Compound & Space group & Case & Method & Remark & Result & experiment \\
\hline
KSn₂AsBr₂ & #187 & (112̄0) surface, 8.3 Å thick film & r2SCAN meta-GGA & - & ionization energy 4.29 eV & - \\
Ni₃Cu₃Sb₂ & #115 & Bi_{Sb} defect (next to 8 Cu and 4 Ni), 1 in every 8 substituted & DFT (PBEsol) & - & N(E) within ~0.4 eV of EF 0.536 states/eV per atom & - \\
ZnS & #136 & (001) surface, 11.4 Å thick film & DFT (PBE) & - & electron affinity 3.61 eV & ZnS (phase not stated): electron affinity = 3.9 eV (300 K) \\
Li₂TaNbO₆ & #146 & - & r2SCAN meta-GGA & - & formation energy per atom -2.87 eV/atom & - \\
LaPt₂Si₂ & #139 & - & DFT (PBEsol) & - & N(E) within ~0.4 eV of EF 0.603 states/eV per atom & - \\
PbSnSe₂ & #129 & (100) surface, 4.3 Å thick film & DFT (PBE) & - & mean NN distance 2.813 angstrom; extent of the slab's atomic coordinates along the surface normal 2.023 angstrom; shortest nearest-neighbor distance 2.788 angstrom & - \\
CaZrGa₂Pb₂ & #38 & - & PET-MAD-S 1.6 (machine-learned potential) & - & shear modulus (VRH average) 27.91 GPa; Young's modulus E in the Hill approximation 70.94 GPa & - \\
CdGeBrCl₅ & - & isolated sheet & DFT (PBEsol) & doubtful & electron affinity 5.01 eV & - \\
Sn₃CGe₂ & #156 & neutral V_{Sn} defect (next to 1 C), 24 atoms per supercell & DFT (PBEsol) & - & maximum host-atom displacement 0.736 angstrom & - \\
ZrO₂ & #137 & P_{O} defect, 1 in every 16 substituted & HSE06@PBE & - & calculated widest band gap in the vicinity of the Fermi level 1.928 eV; calculated energy of the lowest unoccupied state relative to the highest occupied state 1.290 eV; net μ_spin per cell 1 μ_B; largest on-site spin moment 0.223 μ_B & undoped ZrO2 (tetragonal, P42/nmc): band gap = 5.8 eV \\
CuIn₅S₄Se₄ & #35 & neutral Oᵢ defect, 28 atoms per supercell & r2SCAN meta-GGA & - & calculated widest band gap in the vicinity of the Fermi level 0.390 eV; calculated energy of the lowest unoccupied state relative to the highest occupied state 0.390 eV & CuIn5S4Se4 (phase not stated): band gap = 1.3 eV (film, spray-pyrolysed) \\
Ge₂SiN₄ & #74 & Bi_{Ge} defect (6-fold site), 1 in every 8 substituted & PBE+D3 & doubtful: it includes the strain energy of another functional's geometry & energy of substitution 5.51 eV & - \\
NaCl-type GdN & - & - & DFT (PBE) & doubtful & N(E) within ~0.2 eV of EF 0.044 states/eV per atom; spin polarization ratio near the Fermi energy 94.58 % & - \\
AuAlGa & #216 & (110) surface, 8.5 Å thick film & PBEsol+D3(BJ) & - & N(E) within ~0.2 eV of EF 0.446 states/eV per atom & - \\
VCr2Se2Te4 & C2/m & sheet, 2 layers & rVV10 & - & mean NN distance 2.596 angstrom; thickness t measured between outermost atomic centres 9.991 angstrom; average spacing between neighboring layers 6.404 angstrom & - \\
SnCSi6 & R3m & neutral Si vacancy (next to 3 Si and 1 Sn), 32-atom cell, from the pure elements & DFT (PBE) & - & defect formation energy 1.15 eV & - \\
Cd₂Mn₃Te₅ & #8 & Sb_{Te} defect (site 4 of 5), 1 in every 15 substituted & PET-OMat-S (machine-learned potential) & not the ground state & energy of substitution 1.20 eV & - \\
rocksalt KCl & - & (001) surface, 9.3 Å thick film & PBE0@PBE & - & calculated min. direct gap 6.984 eV & bulk KCl (Fm-3m): band gap = 8.4 eV (direct) \\
lithium niobate-type ZnGeO₃ & - & (112̄0) surface, 10.2 Å thick film & DFT (PBE) & - & mean NN distance 1.886 angstrom; extent of the slab's atomic coordinates along the surface normal 9.640 angstrom; shortest nearest-neighbor distance 1.766 angstrom & - \\
Ga₃Al₃As₃Sb₂P & #157 & - & DFT-LDA & - & hardness (Vickers, empirical estimate) 6.131 GPa; vL (polycrystal) 5.173 km/s; aggregate shear-wave velocity VS 2.960 km/s; θD from elastic constants 341.5 K & - \\
NbTaC & #156 & (112̄0) surface, 6.3 Å thick film & DFT (PBE) & - & surface formation energy 3.31 J/m2 & - \\
Pd₂InSb & #51 & (100) surface, 5.3 Å thick film & DFT (PBE) & - & E_vac − EF 4.33 eV & - \\
Mg₂ZnS₃ & #164 & Au_{Zn} defect, 1 in every 4 substituted & r2SCAN meta-GGA & doubtful & net μ_spin per cell 0.333 μ_B; largest on-site spin moment 0.104 μ_B & - \\
TaNbW₂Si₈ & #35 & (010) surface, 4.0 Å thick film & DFT (PBE) & - & E_vac − EF 4.52 eV & - \\